| Crystal | Space group | Theory | Shear elastic modulus [GPa] | Tensile modulus [GPa] |
|---|---|---|---|---|
| Hf₃AlC₂ MAX phase | P6₃/mmc, #194 | r2SCAN+rVV10 | 134 | 316 |
| beta-CuB₄O₇ | - | r2SCAN+U | 144 | 356 |
| WRe₃ | P6̄m2, #187 | DFT (r2SCAN) | 65 | 185 |
| Y₂AuTe | Cmcm, #63 | DFT (r2SCAN) | 33 | 85 |
| LiOsF₆ | R3̄, #148 | DFT (r2SCAN) | 19 | 43 |
| MnFe₃O₅ | Cmcm, #63 | r2SCAN+U | 64 | 172 |
| LaPtGe | I41md | DFT (r2SCAN) | 33 | 90 |
| Rh4In3Ga | Im-3m | r2SCAN+rVV10 | 30 | 86 |
| Heusler Co2ZrSn | Fm-3m | DFT (r2SCAN) | 88 | 222 |
| Tm₃NiSi₃ | C2/m, #12 | DFT (r2SCAN) | 74 | 181 |
| GdTiO₃ | Pnma, #62 | r2SCAN+rVV10 | 82 | 217 |
| LiCoSbO₄ | Imma, #74 | DFT (r2SCAN) | 58 | 148 |
| CuFeV₄O₁₂ | C2, #5 | r2SCAN+U | 30 | 79 |
| Nb₃SBr₄Cl₃ | P3m1, #156 | r2SCAN+rVV10 | 21 | 51 |
| Y3AgN | Imma | DFT (r2SCAN) | 46 | 117 |
| Y₄Ni₂InB₆ | R3̄m, #166 | DFT (r2SCAN) | 72 | 178 |
| Hf₃C₂N | Immm, #71 | DFT (r2SCAN) | 207 | 491 |
| Be2GeSiN4 | Pc | r2SCAN+rVV10 | 172 | 410 |
| LuHf₅Si₄ | Amm2, #38 | DFT (r2SCAN) | 96 | 233 |
| Ca₂YSe₃ | P3̄m1, #164 | DFT (PBEsol) | 40 | 99 |
| Y₄HfN₅ | I4/m, #87 | DFT (r2SCAN) | 141 | 339 |
| Zn3WN4 | Pmn21 | DFT (r2SCAN) | 67 | 176 |
| Hf₃B₃C | Cmcm, #63 | DFT (PBEsol) | 188 | 446 |
| SnSiTe3 | P-31m | DFT (r2SCAN) | 9 | 24 |